Simulation summary

* Co4MoNb (space group C2/m): DFT-PBEsol lowest optical phonon at the zone centre (negative if imaginary) 123.3 cm⁻¹
* CH3SiNO (space group Pnma), pressure: 4 GPa: r2SCAN+D3(BJ) lowest optical phonon at the zone centre (negative if imaginary) 81.56 cm⁻¹
* C6H12N2S4 (space group P-1), pressure: 4 GPa: MACE-MPA-0+D3(BJ) (machine-learned potential) lowest optical phonon at the zone centre (negative if imaginary) 50.04 cm⁻¹
* Ga6O12SSr4 (space group I-43m): SevenNet-l3i5 (machine-learned potential) lowest optical phonon at the zone centre (negative if imaginary) 27.70 cm⁻¹